Computed values

formula	symmetry	system	method	optical dielectric constant (AMSET input)
Cd2TeS	R3m	-	perturbation theory (r2SCAN)	6.9
antiperovskite Ca3BiN	Pm-3m	-	perturbation theory (r2SCAN)	9.7
Cd2TeSe	P-4m2	temperature: 300, bands: hse06, carriers: electrons, doping: 19	perturbation theory (r2SCAN)	7.1
As2TeSe2	C2/m	-	perturbation theory (r2SCAN)	17.6
ZnSb2O4 (zinc antimonite)	P42/mbc	-	perturbation theory (r2SCAN)	4.5
MgCd2Se2S	Cmc21	-	perturbation theory (r2SCAN)	5.3
Zn3BeTe4	I-42m	temperature: 900, bands: hse06, carriers: holes, doping: 19	perturbation theory (r2SCAN)	7.6
zircon-type ScVO4	I41/amd	-	perturbation theory (r2SCAN)	4.7
K2PdSe2	Immm	-	perturbation theory (r2SCAN)	5.9
SiS2 (silicon disulfide)	P21/c	-	perturbation theory (r2SCAN)	4.4
SrPdTeO6	P312	-	perturbation theory (r2SCAN)	4.5
Be2GeSiP4	I-4	-	perturbation theory (r2SCAN)	9.1